DFT results

We ran r²SCAN+rVV10 on orthorhombic GdSCl (space group Pmmn) and found that its net magnetic moment μ is 0.00 μ_B/atom.